Simulation summary

formula & symmetry & case & theory & remark & result \\
\hline
bare (1̄11) surface of monoclinic HfO₂ & - & etch step *HfBr + HBr(g) → *HfBr-Br + H (on 1 O) (HBr splitting its H-Br bond; once the site has reacted with 1 HBr), 1.31 nm² supercell & rev-vdW-DF2//r²SCAN+rVV10 & not checked against measurements; other bonds change too; the product isn't quite the equation's & reaction energy from the separated reactants to the product -0.78 eV \\
S at the Σ3(111)[11̄0] coherent twin boundary in fcc Cu & - & substitutional solute on the Cu site, 6.02 atoms nm⁻² & PBEsol + Landauer transport & the same calculation in r2SCAN missed its lab check on pure metals' clean boundaries; the solute hardly binds there; the solute's site lies off the boundary plane; may not be converged & segregation-induced change in GB specific resistance 0.475 fΩ m²; AR 0.501 fΩ m²; average probability of electron reflection 35.9 %; area-normalised Landauer conductance, G/A 0.7156 ×10¹⁵ S/m² \\
Ti2Be17 & R-3m & r2SCAN structure & HSE06 + Boltzmann transport with a constant mean free path & not checked against measurements & orbital MR (B ⊥ I, Bλ = 100 T nm, three-axis average) 2.9 %; orbital MR (B ⊥ I, Bλ = 1000 T nm, three-axis average) 57 %; longitudinal orbital MR (three-axis average, field × mean free path = 100 T nm) 1.5 %; longitudinal orbital MR (three-axis average, field × mean free path = 1000 T nm) 27 % \\
Si(CH₃)₂* on Mo(110) & - & - & rev-vdW-DF2 & - & adsorbate net charge from Bader charge analysis -0.28 e; ΔΦ_ads at an area of 1.12 nm² per adsorbate -0.46 eV; largest harmonic frequency of the adsorbed species 3039 cm⁻¹ \\
isolated neutral Cs–Os atom pair & - & lowest-energy electronic solution found, vs. two non-interacting atoms & scalar-relativistic r²SCAN & not checked against measurements; lacks spin-orbit coupling, which matters here & interaction energy at a separation of 2 Å 2.297 eV; interaction energy at a separation of 2.2 Å 0.305 eV; interaction energy at a separation of 2.4 Å -0.804 eV; interaction energy at a separation of 2.6 Å -1.364 eV \\
the reaction Mo((CH3)3CN)2(N(CH3)2)* → Mo((CH3)3CN)(N(CH3)2)* + (CH3)3CN* on Si-terminated Mo3Si(110) & - & - & rev-vdW-DF2 & this method puts whole depositions too far uphill & ΔE_rxn (species adsorbed separately) -0.65 eV \\
intermediate 2 of the aqueous InCl₂(H₂O)-PH₂ + HBr reaction (In-P bond breaking, cluster model of InP) & - & 3 further explicit waters, etchant at 1 mol/L, its parts already together, a path on which the metal first binds the new group; at this point: with the bond whole and a new group other than water on the metal & B3LYP-D4/C-PCM & - & In–P_LG distance (LG: leaving group) 2.708 Å; new-bond length d(In–Br) 2.642 Å; entering group–reaction centre–leaving group bond angle 89 degrees \\
the gas-phase dissociation Co(MeCp)(CO)2⁺ → Co(CO)2 + MeCp⁺ & - & - & ωB97M-V//ωB97X-D3(BJ) & not checked against measurements; the double hybrid and the other functionals disagree; a ground state's spin is unsure & reaction energy for dissociation at 0 K 4.58 eV \\
otherwise clean Si(001)-2×1, with its top layer of Ge & - & reaction PH2* → PH* + H* (decomposition of an adsorbed fragment; the group's H moves to a surface Ge atom that is two bonds from its site, and its P atom bonds to a surface Ge atom that is two bonds from its site) at the two atoms of one dimer (Ge-PH2 and Ge-H), 2.36 nm² cell & r²SCAN+rVV10 & not checked against measurements & best-site reaction energy to the product, among the sites sampled -0.05 eV \\
amorphous InGaZnO_x (In/Ga/Zn molar ratio 10/1/1) & - & O atom (neighbours Zn at 1.99 Å (which has 5 O), In at 2.00 Å (5 O), In at 2.05 Å (5 O)), quenched, defect-free, sample ID 2 & HSE06 ΔSCF on r²SCAN geometries & not checked against measurements; a learned potential made the glass & O 1s core-level binding energy shift relative to the O average in the defect-free film -0.20 eV \\
antipolar o-HfO₂ (Pbca) with 12.5% B cation substitution compensated by 3.12% vacancies on the O sublattice & - & cell and ions relaxed to zero stress, single Hf₂₈B₄O₆₂ SQS cell & HSE06 on r²SCAN+rVV10 geometries & not checked against measurements & theoretical Eg (counting any defect levels) 5.58 eV \\
H-occupied O vacancy in amorphous Ga-Zn oxide with Ga:Zn = 1:1 & - & site average & HISS + transition-state theory with r²SCAN prefactors & a learned potential made the glass; not checked against measurements & log10 of the hop rate (s⁻¹) for the lowest-barrier jump of metal-bound H to form a hydroxyl, charge state +1, 100 °C -8.5; log10 of the hop rate (s⁻¹) for the lowest-barrier jump of metal-bound H to form a hydroxyl, charge state +1, 250 °C -2.3; log10 of the hop rate (s⁻¹) for the lowest-barrier jump of metal-bound H to form a hydroxyl, charge state +1, 400 °C 1.3 \\
amorphous Si3N4 with 4.3 NH2 and 4.3 NH per nm² & - & 1,2,4-triazole adsorbed, 1.16 nm² cell & transition-state theory on r²SCAN+rVV10 & not checked against measurements; one patch of a glass that a learned potential made; the slab has a lower form & Arrhenius activation energy for molecular desorption (250 °C) 0.98 eV; base-10 logarithm of the Arrhenius A factor for non-dissociative desorption in s⁻¹ at 250 °C 17.2; log10 of the first-order rate constant for molecular desorption in s⁻¹ at 150 °C 5.4; log10 of the first-order rate constant for molecular desorption in s⁻¹ at 250 °C 7.7; log10 of the first-order rate constant for molecular desorption in s⁻¹ at 350 °C 9.2; log10 of the first-order rate constant for molecular desorption in s⁻¹ at 450 °C 10.3 \\
amorphous SiO₂ with 4.1 OH/nm² & - & (diisopropylamino)silane adsorbed, in-plane cell area 1.45 nm², pressure of the gas 10 Pa & transition-state theory on ωB97M-V//r²SCAN+rVV10 & not checked against measurements; one patch of a glass that a learned potential made; the reference surface relaxed to a lower form; the slab has a lower form & log10 of the fractional coverage of physisorbed or chemisorbed intact molecules in equilibrium with the gas at 250 °C, not counting reactions -5.4 \\
Chevrel-phase YMo₆Se₈ & - & r2SCAN-relaxed structure & r²SCAN + spin-orbit coupling & - & ρλ along the a axis at constant λ 121 ×10⁻¹⁶ Ω m²; resistivity–mean free path product for transport along c, constant-λ approximation 25.4 ×10⁻¹⁶ Ω m²; resistivity × mean free path (constant MFP, based on direction-averaged conductivity) 53.6 ×10⁻¹⁶ Ω m² \\
AlAs & - & H in an interstitial position (Hᵢ), q = -1 & PBEsol & - & interatomic distance r between H and its 2nd–5th closest As atoms 2.91 Å; bond-stretching force constant between hydrogen and each of its 2nd to 5th closest arsenic atoms 0.9 eV/Å²; H–As distance (6th nearest As atom) 3.08 Å; bond-stretching force constant k between H and its 6th closest As atom 0.4 eV/Å² \\
amorphous Al₂O₃ with 7.2 OH/nm² & - & reaction pyrrole → NC4H4* + H* (by N-H scission), in-plane cell area 1.11 nm², pressure of the gas 10 Pa & transition-state theory on rev-vdW-DF2//r²SCAN+rVV10 & this method missed its lab check on sticking probabilities; includes a surface proton's move; one patch of a glass that a learned potential made; the product can fall back, so it assumes a further step that takes 1 s; the slab has a lower form; with estimated vibrations & lg(r_net / s⁻¹) per site, competing pathways excluded, T = 150 °C -20.9; lg(r_net / s⁻¹) per site, competing pathways excluded, T = 250 °C -19.6; lg(r_net / s⁻¹) per site, competing pathways excluded, T = 350 °C -18.7; lg(r_net / s⁻¹) per site, competing pathways excluded, T = 450 °C -18.0 \\
first intermediate in the aqueous cleavage of the Si-N bond of Si(NH2)2F-NHSiH3 (a cluster model of silicon nitride) by HF with acetic acid & - & 3 further explicit waters, etchant at 1 mol/L, its parts already together, associative path; at this point: adduct & B3LYP-D4/C-PCM & - & Si–N_LG distance (LG: leaving group) 1.724 Å \\
anatase TiO₂ & No. 141 & F in an interstitial position (Fᵢ), lowest-energy structure on the migration pathway & PBEsol & a rival form or path lies close; not checked against measurements & relaxation volume for q = +1, EF at the VBM 5.3 Å³; relaxation volume of the defect with charge +1, electron chemical potential at the CBM 4.1 Å³ \\
Si(100)-(2×1) with two Cl per dimer, one on each dimer atom & - & reaction PH3 → PH2* + H* (opening one of the surface's Si-Si bonds), in-plane cell area 1.18 nm², pressure of the gas 10 Pa & transition-state theory on ωB97M-V//r²SCAN+rVV10 & r2SCAN+rVV10 missed its lab check on sticking probabilities; with estimated vibrations & log k (base 10, k in s⁻¹) for the surface reaction from the adsorbed state at 250 °C -9.3 \\
Si dangling bond with two Si and one O back bonds near the interface of Si(001) with a HfO₂/SiO₂ stack & - & 0.5 Å into the Si from interface 4, the lower (001) face of Si against SiO2, total charge 0, reaction: Si-H → bare Si + H in a nearby bond & HSE06 & one path at one site in one model; the bonds that change differ from those named; this method missed its lab check & activation energy of the forward reaction 2.85 eV; reverse reaction barrier 0.96 eV; energy of reaction (final minus initial state) 1.90 eV \\
CH₃C(CH₂)N(ads) → CH₃C(CH)N(ads) + H(ads) on Al-terminated Al₃Ta(110) & - & - & r²SCAN+rVV10//rev-vdW-DF2 & the same calculation in rev-vdW-DF2 missed its lab check & reaction barrier measured from the adsorbed reactant 1.47 eV \\
Ta(NH₂)Cl₂* → Ta(NH₂)Cl* + Cl* on the N-terminated ε-TaN(101̄1) surface & - & - & rev-vdW-DF2 & this method puts whole depositions too far uphill & ΔE_rxn (species adsorbed separately) -0.53 eV \\
In-Zn-O in the amorphous phase (In:Zn at. ratio 5:1) & - & In atom (with a share of the trapped electrons; neighbours O at 2.08, 2.20, 2.21 and 2.28 Å; nearest metal Zn at 2.98 Å; 2.12 Å from the defect) at an O vacancy (charge 0; the missing O was bonded to 4 In; nearest metals In at 2.0 Å, In at 2.1 Å, In at 2.3 Å, In at 2.4 Å and In at 3.5 Å) & r2SCAN & a learned potential made the glass; it may ionize in a larger cell & Δns in the atomic sphere relative to the same atom without the defect 0.11 \\